formula  symmetry  system  method  remark  ΔE_sub [eV]
La₂PtAl  R3m, #160  tin substitutional on aluminum, substituted fraction x = 1/8  vdW-DF3-opt2  doubtful: it includes the strain energy of another functional's geometry  -0.21